crystal; space group; system; theory; remark; r2SCAN dissociative adsorption energy of H2O (adjacent fragments) [eV]
Pd5AuIn3; P63/mcm; (10-10) surface; DFT-r2SCAN; on the Pd side of (10−10), O next to In and Pd, H to Pd; -0.41